Calculated properties

* tantalum nitride (P-6m2), brittle cleavage parallel to the (01-12) crystallographic plane, WC-type structure, cut between atomic planes 0.42 Å apart, with N outermost on one side and Ta on the other: DFT (r2SCAN) areal density of broken bonds 35.0 per nm², elastic stiffness C′_33 (x′_3 along the plane normal) 776 GPa
* hafnia (P21/c), brittle cleavage parallel to the (101) crystallographic plane, baddeleyite structure, axes a < b < c, β = 100°, cut between atomic planes 1.10 Å apart, with O outermost on both sides: DFT (r2SCAN) areal density of broken bonds 24.3 per nm², elastic stiffness C′_33 (x′_3 along the plane normal) 361 GPa
* germanium (Fd-3m), brittle cleavage parallel to the (100) crystallographic plane, cut between atomic planes 1.42 Å apart: DFT (r2SCAN) areal density of broken bonds 12.4 per nm², elastic stiffness C′_33 (x′_3 along the plane normal) 124 GPa